Relaxed structures from a DFT study of a Ga vacancy near the interface of SiO2 on the polar faces of Al0.25Ga0.75N

They can include metastable forms and reference structures, such as a clean host or a free molecule. Learned potentials proposed many of the starting structures, and made any amorphous part.

A periodic cell (Al20Ga58H6N75O73Si33, net moment 3 μB), relaxed in r2SCAN:
265
Lattice="11.4786 0 0 -0.4415 11.4701 0 0.8757 -0.6175 24.9292" pbc="T T T"
N 2.303 8.814 0.424
N 8.49 7.16 0.487
N 4.62 11.045 0.572
N 9.403 4.139 0.688
N 6.239 4.879 0.746
N 3.294 5.705 0.721
N 0.158 6.432 0.705
N 5.419 7.918 0.68
N 1.035 3.373 0.848
N 10.733 9.548 0.812
N 7.779 10.314 0.838
N 1.88 0.396 0.864
N 10.381 1.116 0.929
N 7.224 1.89 0.87
N 4.128 2.691 0.939
Ga 10.288 7.7 1.228
Ga 4.089 9.285 1.206
Al 1.039 10.043 1.227
Ga 6.784 0.07 1.347
Ga 3.732 0.835 1.277
Ga 11.157 4.681 1.342
Ga 8.03 5.391 1.254
Ga 1.919 7.02 1.266
Ga 7.218 8.503 1.301
Ga 9.017 2.374 1.412
Ga 2.781 3.963 1.427
Al 5.019 6.161 1.375
Al 9.481 10.842 1.434
Al 0.611 1.627 1.48
Ga 5.904 3.156 1.5
N 1.045 9.747 3.103
N 3.918 0.904 3.22
N 8.033 5.442 3.243
N 10.26 7.713 3.208
N 4.112 9.211 3.217
N 6.772 0.076 3.301
N 0.511 1.757 3.315
N 11.163 4.703 3.288
N 5.009 6.213 3.278
N 1.977 6.996 3.256
N 7.158 8.477 3.254
N 9.434 10.79 3.307
N 8.959 2.397 3.355
N 5.905 3.207 3.413
N 2.805 4.003 3.362
Ga 10.315 1.107 3.95
Ga 9.391 4.202 3.924
Al 6.321 4.973 3.922
Al 3.268 5.744 3.912
Ga 0.161 6.491 3.873
Ga 8.509 7.214 3.892
Al 5.429 7.978 3.865
Al 2.407 8.74 3.893
Ga 10.764 9.504 3.864
Ga 7.659 10.263 3.917
Ga 4.575 10.982 3.935
Ga 7.197 1.866 3.968
Ga 4.106 2.678 3.961
Ga 1.034 3.455 3.966
N 6.325 4.978 5.819
N 3.234 5.76 5.815
N 8.521 7.247 5.848
N 5.414 8.028 5.78
N 2.41 8.736 5.81
N 10.766 9.514 5.807
N 10.301 1.114 5.878
N 7.183 1.839 5.906
N 4.115 2.664 5.891
N 0.993 3.469 5.892
N 9.439 4.217 5.875
N 0.184 6.461 5.85
N 7.622 10.308 5.876
N 4.602 11.003 5.89
N 1.933 0.361 5.979
Al 1.925 6.983 6.425
Ga 1.051 10.023 6.422
Al 6.768 0.088 6.488
Ga 3.719 0.854 6.462
Ga 0.594 1.65 6.453
Ga 8.971 2.404 6.46
Ga 5.9 3.194 6.493
Ga 2.779 3.967 6.469
Al 11.176 4.711 6.459
Ga 8.079 5.466 6.52
Ga 5.011 6.25 6.508
Ga 10.3 7.747 6.459
Ga 7.175 8.507 6.5
Al 4.142 9.254 6.461
Ga 9.429 10.782 6.456
N 11.179 4.678 8.344
N 1.929 6.964 8.326
N 6.762 0.11 8.384
N 3.681 0.893 8.434
N 0.642 1.59 8.415
N 8.973 2.391 8.38
N 5.866 3.233 8.448
N 2.811 3.926 8.401
N 10.276 7.776 8.408
N 4.179 9.233 8.372
N 1.065 10.093 8.411
N 9.437 10.77 8.391
N 8.034 5.449 8.474
N 5.061 6.25 8.504
N 7.133 8.484 8.467
Al 4.118 2.683 8.945
Ga 0.117 6.471 8.947
Ga 2.378 8.763 8.918
Al 1.955 0.374 9.025
Ga 10.305 1.108 8.973
Ga 7.206 1.913 9.029
Ga 1.029 3.4 9.039
Ga 9.415 4.171 9.025
Ga 3.274 5.691 9.04
Ga 7.658 10.284 9.008
Ga 4.563 11.045 9.03
Al 6.321 4.955 9.14
Ga 8.515 7.244 9.109
Ga 10.778 9.541 9.074
Al 5.423 8.011 9.158
N 4.086 2.732 10.783
N 10.3 1.123 10.879
N 9.433 4.107 10.936
N 0.153 6.495 10.872
N 2.361 8.692 10.856
N 7.693 10.293 10.926
N 1.989 0.393 10.986
N 7.255 1.919 10.98
N 0.993 3.313 10.985
N 3.202 5.727 11.027
N 4.533 11.026 11.02
N 6.316 4.935 11.102
N 8.537 7.247 11.051
N 10.827 9.582 11.076
Al 1.874 6.959 11.196
N 5.343 8.082 11.151
Ga 6.794 0.117 11.528
Ga 3.799 1.002 11.498
Ga 11.198 4.677 11.524
Ga 9.434 10.835 11.538
Al 0.551 1.542 11.557
Al 9.022 2.372 11.562
Ga 5.82 3.085 11.587
Ga 1.177 10.058 11.569
Ga 2.748 3.894 11.659
Ga 8.162 5.411 11.668
Ga 10.331 7.745 11.748
Ga 7.219 8.543 11.693
Al 3.942 9.34 11.664
Ga 4.976 6.218 11.807
O 5.078 1.98 13.036
O 2.68 9.754 13.11
O 11.719 0.953 13.176
H 2.796 3.781 13.178
O 6.949 -0.063 13.298
O 9.314 2.132 13.254
O 11.398 5.142 13.264
H 10.538 7.863 13.261
O 8.702 5.263 13.383
O 7.529 8.914 13.462
O 4.989 6.035 13.633
O 9.094 11.036 13.742
Si 10.303 1.081 13.961
Si 7.508 10.409 14.046
Si 10.092 5.239 14.192
Si 5.213 2.277 14.645
O 3.277 7.701 14.619
Si 3.01 9.285 14.683
O 6.391 3.418 14.766
O 4.401 10.051 14.912
Si 4.141 6.362 14.966
O 3.739 2.721 15.146
O 10.16 3.999 15.223
O 10.109 6.551 15.18
O 2.998 5.235 15.251
O 10.635 1.456 15.496
O 5.622 1.023 15.568
O 6.929 10.477 15.568
O 1.16 3.237 15.684
Si 2.694 3.749 15.825
O 1.894 9.553 15.824
O 7.761 5.59 15.893
Si 5.382 10.921 15.858
Si 11.073 2.952 16.013
Si 7.128 4.076 16.064
O 5.046 6.593 16.333
Si 8.956 6.669 16.29
O 8.643 8.267 16.52
O 10.925 9.662 16.649
O 8.138 3.007 16.74
O 5.925 4.275 17.139
Si 0.972 9.395 17.166
O 4.891 10.571 17.349
O 2.981 3.777 17.395
Si 9.477 9.394 17.353
O 10.627 3.062 17.579
O 8.615 10.745 17.633
Si 5.588 5.771 17.662
O 9.472 6.181 17.748
O 1.072 7.931 17.905
Si 9.071 2.966 18.078
O 1.442 10.532 18.246
O 6.919 6.285 18.488
Si 3.131 4.61 18.749
O 4.386 5.641 18.724
Si 5.373 -0.452 18.903
O 8.887 1.589 18.88
Si 8.428 5.782 18.924
O 9.881 8.909 18.851
Si 8.475 0.039 18.964
O 1.824 5.539 18.967
O 4.485 0.896 19.108
O 8.576 4.168 19.065
O 6.9 -0.062 19.17
Si 1.378 7.064 19.27
Si 1.688 -0.372 19.769
O 3.395 3.437 19.818
O 4.449 9.73 19.783
O 2.099 1.18 19.966
O 2.601 7.816 20.01
Si 3.584 1.856 20.078
Si 9.956 9.838 20.19
O 11.192 10.869 20.187
O 8.899 6.498 20.289
O 11.573 6.883 20.264
O 8.657 10.778 20.273
Si 3.271 9.108 20.713
O 2.151 10.271 20.822
Si 10.187 7.12 21.057
O 10.05 8.713 21.328
O 4.342 1.883 21.501
O 5.788 -0.273 22.072
O 3.651 8.655 22.233
Si 5.254 1.143 22.587
O 10.107 6.447 22.562
O 6.155 8.617 23.145
O 5.35 4.159 23.24
O 1.563 7.292 23.222
O 11.483 4.262 23.284
O 2.755 4.683 23.344
O 6.455 1.916 23.362
O 10.203 1.9 23.382
O 8.784 4.088 23.382
O 7.403 6.237 23.391
O 1.554 0.857 23.477
O 4.685 6.587 23.527
Si 2.709 8.357 23.538
Ga 6.019 10.355 23.513
O 8.203 -0.576 23.557
O 8.739 8.315 23.569
O 10.336 10.342 23.605
O 4.136 0.632 23.731
Ga 7.024 3.698 23.727
Ga 1.193 5.557 23.679
Si 8.959 6.728 23.676
O 2.008 9.84 23.681
Si 10.213 3.445 23.799
Si 4.206 5.056 23.848
Si 6.153 7.219 23.83
Ga 11.29 0.581 23.88
Si 2.719 -0.072 24.026
Si 8.866 9.846 23.993
H 11.528 9.022 24.722
H 8.063 1.245 24.773
H 1.942 2.746 24.752
H 5.095 2.134 24.855

A periodic cell (Al20Ga58H6N75O73Si33, charge +1, net moment 4 μB), relaxed in r2SCAN:
265
Lattice="11.4786 0 0 -0.4415 11.4701 0 0.8757 -0.6175 24.9292" pbc="T T T"
N 2.316 8.794 0.419
N 8.488 7.153 0.481
N 4.628 11.036 0.558
N 9.401 4.137 0.678
N 6.24 4.88 0.739
N 3.297 5.703 0.714
N 0.157 6.433 0.692
N 5.42 7.915 0.671
N 1.036 3.389 0.823
N 10.722 9.538 0.797
N 7.78 10.309 0.832
N 1.886 0.396 0.892
N 10.369 1.116 0.912
N 7.219 1.888 0.861
N 4.131 2.698 0.926
Ga 3.757 0.839 1.236
Ga 8.028 5.389 1.244
Ga 10.281 7.692 1.213
Ga 4.095 9.28 1.196
Al 1.034 10.026 1.155
Ga 6.788 0.066 1.331
Ga 11.151 4.688 1.324
Ga 1.919 7.009 1.253
Ga 7.218 8.497 1.29
Al 0.596 1.646 1.407
Ga 9.009 2.375 1.395
Ga 2.784 3.966 1.413
Al 5.021 6.161 1.366
Al 9.479 10.839 1.419
Ga 5.907 3.16 1.489
N 1.036 9.699 3.062
N 3.963 0.916 3.196
N 8.034 5.441 3.237
N 1.973 6.992 3.248
N 10.261 7.709 3.2
N 7.16 8.476 3.247
N 4.114 9.213 3.213
N 6.779 0.079 3.291
N 0.449 1.823 3.261
N 8.959 2.4 3.343
N 11.158 4.705 3.275
N 5.01 6.213 3.272
N 9.44 10.789 3.297
N 5.911 3.207 3.405
N 2.807 4 3.353
Ga 9.386 4.205 3.924
Al 6.323 4.978 3.921
Al 3.274 5.745 3.909
Ga 0.159 6.491 3.873
Ga 8.507 7.212 3.892
Al 5.434 7.976 3.866
Al 2.423 8.718 3.892
Ga 10.746 9.489 3.865
Ga 7.659 10.257 3.915
Ga 4.596 10.973 3.936
Ga 10.279 1.101 3.952
Ga 7.197 1.866 3.968
Ga 4.12 2.694 3.963
Ga 1.037 3.498 3.969
N 6.328 4.978 5.816
N 3.236 5.759 5.81
N 0.186 6.46 5.846
N 8.524 7.248 5.845
N 5.416 8.029 5.778
N 2.411 8.74 5.804
N 10.773 9.515 5.802
N 10.307 1.113 5.872
N 7.186 1.839 5.902
N 4.117 2.664 5.888
N 0.996 3.468 5.887
N 9.443 4.216 5.871
N 7.628 10.309 5.87
N 4.606 11.004 5.888
N 1.937 0.361 6.044
Al 1.929 6.98 6.428
Al 6.777 0.087 6.494
Ga 3.748 0.86 6.49
Ga 0.579 1.668 6.48
Ga 8.97 2.407 6.467
Ga 5.907 3.197 6.499
Ga 2.785 3.97 6.478
Al 11.176 4.714 6.465
Ga 8.081 5.468 6.524
Ga 5.015 6.25 6.513
Ga 10.301 7.744 6.467
Ga 7.178 8.506 6.506
Al 4.147 9.253 6.469
Ga 1.049 9.998 6.456
Ga 9.432 10.778 6.465
N 11.185 4.678 8.344
N 1.933 6.966 8.322
N 6.767 0.109 8.386
N 3.687 0.894 8.444
N 0.65 1.588 8.425
N 8.979 2.389 8.381
N 5.871 3.233 8.448
N 2.815 3.927 8.404
N 10.283 7.778 8.411
N 4.182 9.235 8.376
N 1.072 10.093 8.425
N 9.445 10.769 8.393
N 8.04 5.449 8.473
N 5.064 6.251 8.505
N 7.138 8.485 8.467
Ga 2.386 8.758 8.938
Ga 10.305 1.104 8.989
Ga 7.211 1.913 9.039
Al 4.124 2.688 8.958
Ga 9.419 4.171 9.031
Ga 0.125 6.473 8.958
Ga 7.665 10.284 9.02
Ga 4.571 11.043 9.048
Al 1.965 0.374 9.053
Ga 1.034 3.406 9.052
Al 6.326 4.957 9.147
Ga 3.277 5.696 9.05
Ga 8.52 7.245 9.117
Ga 10.781 9.541 9.098
Al 5.428 8.011 9.166
N 4.091 2.735 10.79
N 10.306 1.121 10.887
N 9.437 4.107 10.938
N 0.159 6.495 10.877
N 2.365 8.689 10.869
N 7.702 10.294 10.933
N 2 0.396 11.001
N 7.259 1.92 10.985
N 0.995 3.313 10.991
N 3.205 5.727 11.031
N 4.539 11.028 11.029
N 6.321 4.936 11.104
N 8.543 7.249 11.054
N 10.836 9.585 11.09
Al 1.877 6.958 11.225
N 5.348 8.083 11.154
Ga 6.802 0.117 11.537
Ga 3.814 1.01 11.534
Ga 11.2 4.677 11.534
Al 0.557 1.54 11.572
Al 9.026 2.373 11.571
Ga 5.825 3.088 11.595
Ga 1.189 10.062 11.605
Ga 9.439 10.836 11.568
Ga 2.752 3.896 11.665
Ga 8.166 5.413 11.673
Ga 7.224 8.543 11.701
Al 3.949 9.341 11.673
Ga 4.98 6.219 11.815
Ga 10.335 7.745 11.759
O 5.064 1.968 13.035
O 2.662 9.774 13.113
O 11.72 0.941 13.185
H 2.791 3.776 13.184
O 6.953 -0.06 13.305
O 9.321 2.129 13.258
O 11.404 5.148 13.269
H 10.544 7.864 13.272
O 8.709 5.259 13.382
O 7.529 8.914 13.468
O 4.986 6.026 13.636
O 9.095 11.033 13.742
Si 10.306 1.078 13.973
Si 7.505 10.408 14.057
Si 10.096 5.239 14.199
Si 5.204 2.276 14.648
O 3.267 7.702 14.582
Si 3.003 9.286 14.684
O 6.386 3.413 14.754
O 4.401 10.043 14.899
Si 4.13 6.365 14.962
O 3.732 2.728 15.144
O 10.159 3.995 15.221
O 10.108 6.552 15.181
O 2.987 5.239 15.252
O 10.634 1.454 15.506
O 5.609 1.02 15.566
O 6.921 10.477 15.575
O 1.155 3.237 15.691
Si 2.687 3.754 15.832
O 1.901 9.549 15.835
O 7.755 5.596 15.882
Si 5.371 10.918 15.857
Si 11.069 2.953 16.022
Si 7.119 4.083 16.053
O 5.029 6.611 16.329
Si 8.95 6.672 16.288
O 8.644 8.272 16.515
O 10.93 9.661 16.649
O 8.126 3.016 16.735
O 5.909 4.289 17.118
Si 0.973 9.392 17.174
O 4.864 10.573 17.344
O 2.976 3.779 17.4
Si 9.479 9.396 17.35
O 10.615 3.066 17.584
O 8.622 10.75 17.628
Si 5.577 5.782 17.652
O 9.462 6.182 17.746
O 1.075 7.927 17.909
Si 9.055 2.972 18.076
O 1.44 10.526 18.26
O 6.909 6.292 18.478
O 4.38 5.648 18.721
Si 3.13 4.613 18.754
Si 5.364 -0.45 18.896
O 8.868 1.593 18.876
Si 8.414 5.784 18.919
O 9.882 8.911 18.85
Si 8.47 0.04 18.955
O 1.823 5.538 18.983
O 4.486 0.902 19.121
O 8.559 4.171 19.065
O 6.895 -0.076 19.155
Si 1.373 7.063 19.275
Si 1.679 -0.368 19.777
O 3.401 3.442 19.825
O 4.436 9.736 19.781
O 2.091 1.185 19.969
O 2.586 7.821 20.03
Si 3.576 1.86 20.081
Si 9.947 9.84 20.188
O 11.185 10.871 20.202
O 8.884 6.5 20.288
O 11.563 6.886 20.264
O 8.65 10.783 20.268
Si 3.26 9.119 20.712
O 2.143 10.284 20.843
Si 10.175 7.123 21.046
O 10.032 8.714 21.328
O 4.312 1.879 21.522
O 5.796 -0.264 22.058
O 3.653 8.683 22.239
Si 5.252 1.143 22.582
O 10.107 6.445 22.556
O 6.157 8.612 23.132
O 5.352 4.166 23.228
O 1.575 7.285 23.211
O 11.487 4.252 23.278
O 2.753 4.672 23.348
O 6.445 1.919 23.369
O 10.194 1.897 23.37
O 8.785 4.093 23.377
O 7.397 6.227 23.385
O 1.555 0.847 23.51
O 4.675 6.591 23.52
Si 2.726 8.337 23.533
Ga 6.028 10.35 23.486
O 8.209 -0.578 23.554
O 8.73 8.304 23.572
O 10.34 10.328 23.605
O 4.148 0.602 23.744
Ga 7.024 3.704 23.711
Ga 1.191 5.554 23.659
Si 8.956 6.716 23.664
O 2.005 9.816 23.745
Si 10.211 3.443 23.785
Si 4.205 5.056 23.837
Si 6.151 7.215 23.818
Ga 11.275 0.573 23.851
Si 2.726 -0.084 24.034
Si 8.865 9.835 23.985
H 1.95 2.79 24.727
H 11.5 9.008 24.708
H 8.055 1.246 24.764
H 5.11 2.153 24.843

A periodic cell (Al20Ga58H6N75O73Si33, charge +4, net moment 1 μB), relaxed in r2SCAN:
265
Lattice="11.4786 0 0 -0.4415 11.4701 0 0.8757 -0.6175 24.9292" pbc="T T T"
N 2.323 8.796 0.404
N 8.513 7.127 0.487
N 4.706 10.982 0.494
N 5.445 7.903 0.643
Ga 3.816 0.817 0.684
N 9.426 4.117 0.709
N 6.262 4.857 0.748
N 3.319 5.688 0.714
N 0.177 6.399 0.692
N 1.939 0.346 0.843
N 10.766 9.509 0.829
N 7.279 1.87 0.876
N 1.069 3.322 0.928
N 7.819 10.296 0.854
N 10.484 1.11 1.031
N 4.167 2.666 0.962
Ga 4.107 9.252 1.128
Ga 8.055 5.375 1.245
Ga 1.927 7.002 1.234
Ga 10.307 7.667 1.214
Ga 6.828 0.049 1.283
Ga 11.175 4.664 1.323
Al 5.044 6.15 1.345
Ga 7.244 8.477 1.271
Al 1.069 9.993 1.257
Ga 9.074 2.358 1.423
Ga 2.81 3.966 1.403
Al 9.531 10.818 1.426
Al 0.726 1.567 1.542
Ga 5.963 3.138 1.481
N 1.057 9.771 3.108
N 8.053 5.431 3.244
N 1.978 6.99 3.243
N 10.26 7.693 3.207
N 7.161 8.472 3.243
N 4.111 9.194 3.183
N 6.762 0.093 3.266
N 11.169 4.674 3.283
N 5.021 6.197 3.265
N 9.461 10.782 3.316
N 9.007 2.379 3.376
N 5.934 3.191 3.405
N 2.804 4.033 3.352
N 0.813 1.555 3.519
Ga 10.803 9.479 3.836
Ga 9.394 4.201 3.945
Al 6.36 4.998 3.923
Al 3.271 5.803 3.904
Ga 0.16 6.495 3.866
Ga 8.519 7.21 3.894
Al 5.451 7.938 3.86
Al 2.371 8.747 3.857
Ga 7.699 10.237 3.909
Ga 10.302 1.071 3.993
Ga 7.233 1.857 3.989
Ga 1.041 3.56 4.005
Ga 4.795 10.755 3.981
Ga 4.194 3.004 4.064
N 1.924 1.019 4.171
N 1.882 0.794 5.423
N 6.315 4.986 5.816
N 3.232 5.767 5.805
N 0.17 6.481 5.848
N 8.501 7.261 5.85
N 5.394 8.043 5.771
N 2.394 8.752 5.798
N 10.745 9.534 5.798
N 4.566 11.017 5.848
N 10.256 1.124 5.9
N 7.166 1.849 5.911
N 4.114 2.696 5.898
N 0.97 3.517 5.901
N 9.424 4.23 5.888
N 7.599 10.321 5.863
Ga 3.725 0.886 6.429
Al 1.916 6.963 6.437
Al 6.773 0.108 6.518
Ga 0.473 1.744 6.514
Ga 8.939 2.432 6.499
Ga 5.927 3.219 6.543
Ga 2.752 4.011 6.521
Al 11.141 4.755 6.493
Ga 8.066 5.484 6.545
Ga 5.007 6.26 6.535
Ga 10.263 7.738 6.485
Ga 7.158 8.516 6.521
Al 4.121 9.242 6.491
Ga 0.97 9.78 6.538
Ga 9.399 10.785 6.492
N 1.917 6.983 8.321
N 6.737 0.123 8.391
N 3.635 0.901 8.355
N 0.635 1.591 8.402
N 8.958 2.405 8.405
N 2.794 3.944 8.419
N 11.165 4.694 8.366
N 10.269 7.796 8.424
N 4.163 9.25 8.376
N 1.058 10.117 8.401
N 9.419 10.779 8.406
N 5.852 3.241 8.463
N 8.019 5.463 8.488
N 5.044 6.263 8.514
N 7.118 8.498 8.473
Ga 10.281 1.11 9.017
Al 4.099 2.693 8.961
Ga 0.113 6.491 8.989
Ga 2.381 8.76 8.975
Ga 7.64 10.294 9.047
Al 1.945 0.393 9.066
Ga 7.193 1.921 9.075
Ga 1.012 3.415 9.074
Ga 9.396 4.19 9.059
Ga 3.258 5.716 9.084
Ga 8.501 7.261 9.138
Ga 10.743 9.559 9.142
Ga 4.538 11.061 9.055
Al 6.304 4.97 9.172
Al 5.413 8.025 9.19
N 4.072 2.736 10.783
N 10.29 1.132 10.901
N 0.145 6.51 10.902
N 2.343 8.702 10.885
N 7.687 10.306 10.947
N 1.991 0.41 10.994
N 7.244 1.93 11.008
N 0.976 3.317 10.997
N 9.424 4.119 10.971
N 3.184 5.739 11.049
N 4.514 11.046 11.019
N 6.304 4.945 11.119
N 8.524 7.262 11.072
N 10.825 9.606 11.112
N 5.327 8.097 11.164
Al 1.861 6.972 11.287
Ga 11.197 4.686 11.549
Ga 6.78 0.123 11.557
Ga 3.805 1.028 11.584
Al 0.542 1.543 11.592
Al 9.011 2.375 11.606
Ga 5.802 3.093 11.617
Ga 9.419 10.851 11.626
Ga 2.74 3.9 11.678
Ga 8.134 5.438 11.683
Ga 7.199 8.561 11.724
Al 3.93 9.361 11.695
Ga 1.18 10.086 11.655
Ga 4.96 6.233 11.845
Ga 10.318 7.765 11.786
O 5.028 1.95 13.029
O 2.637 9.811 13.114
O 11.713 0.906 13.187
H 2.77 3.77 13.194
O 6.934 -0.067 13.316
O 9.337 2.134 13.282
O 11.419 5.151 13.28
H 10.521 7.878 13.299
O 8.75 5.225 13.379
O 7.522 8.912 13.482
O 4.984 5.996 13.648
O 9.079 11.034 13.737
Si 10.31 1.071 13.999
Si 7.484 10.405 14.082
Si 10.14 5.227 14.245
O 3.256 7.696 14.5
Si 5.186 2.267 14.654
O 6.388 3.389 14.725
Si 2.995 9.279 14.684
O 4.403 10.022 14.881
Si 4.108 6.367 14.962
O 3.722 2.747 15.13
O 10.181 3.98 15.24
O 10.111 6.556 15.183
O 2.963 5.247 15.261
O 10.645 1.44 15.526
O 5.578 1.007 15.561
O 6.903 10.479 15.595
O 1.157 3.229 15.72
O 7.763 5.593 15.812
O 1.912 9.521 15.844
Si 2.686 3.759 15.853
Si 5.344 10.908 15.866
Si 7.11 4.08 16.028
Si 11.08 2.933 16.062
O 4.999 6.641 16.324
Si 8.937 6.675 16.287
O 8.645 8.27 16.511
O 10.945 9.63 16.65
O 8.119 3.03 16.726
O 5.892 4.316 17.07
Si 0.984 9.366 17.187
O 4.811 10.566 17.34
O 2.996 3.771 17.415
Si 9.495 9.385 17.354
O 10.597 3.057 17.608
Si 5.561 5.799 17.638
O 8.654 10.748 17.619
O 9.445 6.157 17.732
O 1.094 7.899 17.913
Si 9.03 2.968 18.082
O 1.446 10.499 18.273
O 6.908 6.3 18.443
O 4.387 5.646 18.726
Si 3.145 4.601 18.772
Si 8.476 0.024 18.941
O 8.829 1.587 18.872
Si 8.398 5.776 18.916
O 9.887 8.895 18.856
Si 4.923 10.991 18.898
O 1.832 5.514 19.013
O 6.904 -0.138 19.124
O 8.528 4.164 19.071
O 4.514 0.882 19.174
Si 1.379 7.041 19.283
Si 1.688 -0.383 19.783
O 3.433 3.43 19.842
O 4.454 9.701 19.787
O 2.09 1.176 19.965
Si 3.572 1.845 20.09
O 2.576 7.805 20.061
Si 9.95 9.828 20.191
O 11.204 10.837 20.234
O 8.875 6.491 20.285
O 11.559 6.878 20.262
O 8.661 10.783 20.264
Si 3.268 9.104 20.71
O 2.178 10.294 20.853
Si 10.171 7.114 21.032
O 10.01 8.702 21.343
O 4.263 1.855 21.573
O 5.842 -0.247 21.995
O 3.669 8.681 22.254
O 10.131 6.415 22.548
Si 5.278 1.135 22.552
O 6.214 8.543 23.037
O 5.368 4.12 23.245
O 1.582 7.239 23.213
O 11.514 4.182 23.303
Ga 6.156 10.281 23.299
O 6.425 1.881 23.43
O 8.811 4.051 23.391
O 2.768 4.624 23.369
O 7.436 6.179 23.389
O 1.577 0.88 23.478
O 10.172 1.836 23.481
O 4.706 6.556 23.509
Si 2.701 8.326 23.51
O 7.848 10.862 23.538
Ga 1.201 5.511 23.637
O 8.762 8.276 23.608
O 4.166 0.495 23.741
Ga 7.051 3.698 23.7
Si 8.993 6.683 23.659
O 1.928 9.783 23.665
O 10.418 10.315 23.718
Si 10.228 3.402 23.814
Si 4.22 5.03 23.825
Si 6.185 7.172 23.778
Ga 11.329 0.571 23.917
Si 2.664 -0.148 23.975
Si 8.933 9.803 24.005
H 11.568 8.987 24.74
H 8.143 1.255 24.777
H 1.948 2.643 24.829
H 5.194 2.236 24.884
